TiNb intermetallic (space group I4/mmm, No. 139), (1 1 0) surface plane, 4.9 Å thick by r2SCAN+SOC => surface energy 1.99 J/m²
iron tungsten silicide (Fe5WSi4) (space group P4/mmm, No. 123), (1 1 0) surface plane, 5.8 Å thick by PBEsol => work function 4.91 eV
ZrTiAs2Se2 (space group Imm2) by PBEsol+DMFT => calculated band gap 0.00 eV
ZnTeMoO6 (space group P2_12_12, No. 18) by sX-LDA => calculated smallest direct gap 4.164 eV
OsSi2 (osmium disilicide) (space group Cmce, No. 64), Os-site Mn (site 2 of 2), 1 out of 8 by HSE06 (remark: doubtful: it includes the strain energy of another functional's geometry) => substitution energy 2.19 eV
Pd2In intermetallic (space group Pnma, No. 62), (0 0 1) surface plane, 16.5 Å thick by HSE06 (remark: doubtful: it includes the strain energy of another functional's geometry) => surface energy 1.26 J/m²
SnPbCd8Se2Te8 (space group Cmmm) by BLYP (remark: doubtful: it includes the strain energy of another functional's geometry) => energy of mixing from SnCd4SeTe4 and PbCd4SeTe4 in the I4/mmm structure -0.482 meV/atom
Hf6NbC4N3 (space group Cm, No. 8), neutral vacancy on the Hf sublattice (site 5 of 6), supercell size: 42 atoms, reference: pure elements by r2SCAN (remark: doubtful: the cells may differ in a second way, such as a distortion that only some of them made, so their differences needn't come from the stated change) => formation energy 5.37 eV
P2-NaCoO2 (space group P63/mmc) by PET-OMAD-S (machine-learned potential) => volume 9.3 Å³ per atom
Na2Nb2Se3S(11-20) surface (space group P3m1, No. 156), 5.2 Å thick by HISS => calculated band gap 0.99 eV
magnesium cadmium selenide (Mg3Cd5Se8) (space group Pm, No. 6), Se-site S (site 6 of 6), 1 out of 16 by B1WC => calculated widest gap near the Fermi level 2.182 eV, calculated gap between filled and empty levels 2.182 eV
manganese aluminum boride (Mn3Al2B2) (space group Cmmm, No. 65), neutral vacancy on the Mn sublattice (6-fold site), supercell size: 35 atoms, reference: pure elements by PET-OMat-S (machine-learned potential) => formation energy 1.45 eV
YCuBi2 intermetallic (space group P4/nmm, No. 129) by N12 (remark: doubtful) => density of states within about 0.2 eV of the Fermi level 0.346 states/eV per atom
In2AlNP2 (space group P1, No. 1), N-site C (next to 4 In), 1 out of 4 by HSE06 => calculated gap between filled and empty levels 0.000 eV
hafnium silver germanide (HfAgGe2) (space group P4/nmm, No. 129), Ge-site Sn (next to 4 Ge and 4 Hf), 1 out of 16 by r2SCAN+SOC (remark: doubtful: it includes the strain energy of another functional's geometry) => substitution energy 0.35 eV
lanthanum gold aluminum silicide (La2Au4Al3Si) (space group P-4m2, No. 115), Au-site Pd (site 1 of 3), 1 out of 16 by r2SCAN+D3(BJ)-ATM+SOC (remark: doubtful: it includes the strain energy of another functional's geometry) => substitution energy -0.21 eV
AuAgSb (space group F-43m), (110) surface, 18.2 Å film by HSE06 => density of states within about 0.2 eV of the Fermi level 0.340 states/eV per atom
Hf2MnRh intermetallic (space group Fm-3m, No. 225), (1 1 0) surface plane, 4.5 Å thick by PBEsol+SOC => density of states within about 0.2 eV of the Fermi level 1.129 states/eV per atom, largest spin moment on one atom 1.840 μB, largest orbital moment on one atom, in size 0.017 μB
tantalum nickel phosphide (TaNi4P2) (space group P4_2/mnm, No. 136) by MACE-MPA-0 (machine-learned potential) => shear modulus (Hill average) 77.56 GPa, Young's modulus (Hill average) 205.6 GPa, elastic constant C11 270.9 GPa, elastic constant C12 139.8 GPa, elastic constant C13 158.8 GPa, elastic constant C33 317.8 GPa
Bi3SbTe6 (space group P21/m), Sn substituting for Bi (site 2 of 3), 1 in 12 by HSE06 => calculated widest gap near the Fermi level 0.607 eV, calculated gap between filled and empty levels 0.000 eV
calcium lanthanum niobium oxide (Ca2LaNbO6) (space group Pc, No. 7) by HSE06 => lattice constant a 5.646 Å, lattice constant b 5.894 Å, lattice constant c 9.919 Å
α-dimagnesium tricarbide(1 0 0) surface, 15.8 Å thick by HSE06 => surface energy 1.44 J/m²
In8As7Sb (space group I-42m, No. 121), neutral vacancy on the As sublattice (site 2 of 3), 32-site supercell by HSE06 => calculated widest gap near the Fermi level 0.439 eV, calculated gap between filled and empty levels 0.000 eV
TaCu5 intermetallic (space group P4/mmm, No. 123), (1 0 1) surface plane, 5.2 Å thick by PBEsol => work function 4.64 eV
In6AsSb5 (space group Amm2), (010) surface, 8.9 Å film by vdW-DF-cx (remark: doubtful: it includes the strain energy of another functional's geometry) => surface energy 0.59 J/m²
V2Mo7 intermetallic (space group P-3m1, No. 164) by r2SCAN => lattice constant a 4.394 Å, lattice constant c 8.118 Å
In3Al5PAs7 (space group R3m, No. 160), neutral vacancy on the As sublattice (site 1 of 7), 48-site supercell by r2SCAN (remark: doubtful) => net spin moment of the cell 0.333 μB, largest spin moment on one atom 0.068 μB
Ca3STe2 (space group P63/mmc), neutral S vacancy, 36-atom cell, from the pure elements by r2SCAN => formation energy 5.32 eV
lanthanum copper sulfide (LaCuS2) (space group P3m1, No. 156), (11-20) surface plane, 8.1 Å thick by HSE12 => electron affinity 1.94 eV
magnesium zinc selenide (MgZnSe2) (space group Pmn2_1, No. 31) by PBEsol (remark: doubtful) => hole mass (harmonic mean over directions) 0.367 m_e
W3MoS2Se6 (space group P-6m2), neutral Se vacancy (site 2 of 3), 36-atom cell, from the pure elements by r2SCAN+rVV10 => formation energy 3.21 eV
Ta10Nb intermetallic (space group C2/m, No. 12), (0 0 1) surface plane, 7.1 Å thick by r2SCAN => mean distance to the nearest neighbour 2.742 Å, distance between the film's outermost nuclei 6.050 Å, shortest distance between two atoms 2.706 Å